Simulation summary

[DFT (r2SCAN)] Li2InGaSe4 in I-4, at 1.5 GPa: static dielectric constant = 8.1
[DFT-PBEsol] Al4GeSiO10 in Amm2: static dielectric constant = 11.4
[DFT (r2SCAN)] K2CdGeS4 in I-4: static dielectric constant = 10.9
[DFT-PBEsol] ZnGa4P4S in R3m, +1% biaxial strain in the (11-20) plane: static dielectric constant = 12.3
[DFT-PBEsol] AlIn3SnO8 in Cm: static dielectric constant = 10.4
[DFT (r2SCAN)] CsLiTeBr6 in P312: static dielectric constant = 8.8
[DFT-PBEsol] MgHgZn2S4 in P3m1 (remark: doubtful): static dielectric constant = 10.3
[DFT (r2SCAN)] sodium diselenide in P-1 (remark: doubtful: two programs disagree under PBEsol): static dielectric constant = 7.7